Within r2SCAN+U, BiMn2O2(PO4) in Pnma (at 300 K) is found to have a median mean free path Λ of thermal energy carriers of 7.9 nm and a median relaxation time of heat-carrying phonons of 4.6 ps.
Within r2SCAN+rVV10, F-43m InAs(110) on Pnma LaYO3(001) is found to have an interface dipole of 1.06 eV.